Calculated properties

V_O with added S near the a-Al$_{2}$O$_{3}$/a-InGa$_{3}$Zn$_{2}$O$_{8}$ interface, distance from interface 1 into the amorphous Al$_{2}$O$_{3}$: 0.7 Å by r2SCAN (remark: one site in one model; one charge is only metastable; the glass itself may hold the carrier; includes a wider rearrangement of the stack; an unsure charge correction; its depth differs with its charge; the same calculation in HSE06 missed its lab check) → (+4/+3) charge transition level above the a-InGa$_{3}$Zn$_{2}$O$_{8}$ VBM -0.10 eV, (+2/0) charge transition level above the a-InGa$_{3}$Zn$_{2}$O$_{8}$ VBM 1.82 eV
vacuum-separated HfO$_{2}$ (101) slab containing 6 cation planes and constructed from the tetragonal structure (space group P42/nmc), indexed on a 3.6 × 3.6 × 5.2 Å cell, bare, doped with 1 Si for Hf per 45 Å² cell, dopants in the second cation layer by r2SCAN on r2SCAN+rVV10 geometries (remark: the same calculation in r2SCAN+rVV10 missed its lab check) → silicon segregation energy ΔE$_{seg}$ (zero at the film center, negative = more stable) -0.159 eV per Si